DFT results

According to r²SCAN, polar orthorhombic (Pca21) Hf0.5Zr0.5O2 with Co on 6.25% of the cation sites and compensating vacancies on 3.12% of the O sites (zero stress, single Hf15Zr15Co2O62 SQS, single domain, axis 1 ∥ long axis, axis 3 ∥ P (fluorite reference)) (remark: not checked against measurements) has an elastic modulus C11 of 343 GPa, an elastic modulus C22 of 376 GPa, an elastic modulus C33 of 387 GPa, an elastic modulus C23 of 130 GPa, an elastic modulus C13 of 108 GPa and an elastic modulus C12 of 136 GPa.
At the PBEsol level, vacancy-compensated HfO2:Sr (space group Pca21, 6.25 at.% Sr on a cation basis, 3.12% of O sites empty, dopants filling neighboring cation planes ⊥ c in turn) (fully relaxed (zero stress), Hf30Sr2O62 supercell, single ferroelectric domain, Voigt axes 1 ∥ long lattice vector and 3 ∥ P counted from fluorite) (remark: not checked against measurements) shows an elastic modulus C11 of 363 GPa, an elastic modulus C22 of 338 GPa, an elastic modulus C33 of 361 GPa, an elastic modulus C23 of 115 GPa, an elastic modulus C13 of 117 GPa and an elastic modulus C12 of 141 GPa.
At the HSE06 level, (Sr, Ti)-codoped w-GaN with Sr on 4.17% and Ti on 4.17% of cation sites (zero stress, single Ga44Sr2Ti2N48 SQS, monodomain state) (remark: not checked against measurements) shows an elastic modulus C11 of 330 GPa, an elastic modulus C12 of 131 GPa, an elastic modulus C13 of 103 GPa, an elastic modulus C33 of 350 GPa and an elastic modulus C44 of 89 GPa.
According to PBEsol, (Ca, Si)-codoped w-Al0.75Sc0.25N with Ca on 4.17% and Si on 4.17% of cation sites (zero stress, single Al32Sc12Si2Ca2N48 SQS, monodomain state) (remark: not checked against measurements) has an elastic modulus C11 of 293 GPa, an elastic modulus C12 of 144 GPa, an elastic modulus C13 of 124 GPa, an elastic modulus C33 of 221 GPa and an elastic modulus C44 of 92 GPa.
At the r²SCAN level, (Mg, Sn)-codoped w-AlN with Mg on 25% and Sn on 25% of cation sites (zero stress, single Al24Mg12Sn12N48 SQS, monodomain state) (remark: not checked against measurements) shows an elastic modulus C11 of 295 GPa, an elastic modulus C12 of 114 GPa, an elastic modulus C13 of 93 GPa, an elastic modulus C33 of 277 GPa and an elastic modulus C44 of 86 GPa.
According to r²SCAN, polar orthorhombic (Pca21) ZrO2 with Si on 6.25% of the cation sites ((111) film at -2% biaxial strain, one quasi-random Zr30Si2O64 cell, single domain, axis 1 the long one and 3 along the polarization as counted from fluorite) (remark: not checked against measurements; the polar phase is strongly distorted) has an elastic modulus C11 of 301 GPa, an elastic modulus C22 of 376 GPa, an elastic modulus C33 of 386 GPa, an elastic modulus C23 of 136 GPa, an elastic modulus C13 of 105 GPa and an elastic modulus C12 of 123 GPa.
At the PBEsol level, polar orthorhombic (Pca2_1) Hf0.5Zr0.5O2, La on 3.12% of cation sites, Gd on 3.12% of cation sites, compensating O vacancies on 1.56% of O sites (zero stress, single Hf15Zr15LaGdO63 SQS, single domain, axis 1 ∥ long axis, axis 3 ∥ P (fluorite reference)) (remark: not checked against measurements) shows an elastic modulus C11 of 357 GPa, an elastic modulus C22 of 357 GPa, an elastic modulus C33 of 354 GPa, an elastic modulus C23 of 119 GPa, an elastic modulus C13 of 112 GPa and an elastic modulus C12 of 141 GPa.
At the r2SCAN+rVV10 level, wurtzite AlN with Be on 8.33% of the cation sites and Zr on 8.33% of the cation sites (stress-free, one quasi-random Al40Be4Zr4N48 cell, single domain) (remark: not checked against measurements) shows an elastic modulus C11 of 364 GPa, an elastic modulus C12 of 141 GPa, an elastic modulus C13 of 119 GPa, an elastic modulus C33 of 310 GPa and an elastic modulus C44 of 109 GPa.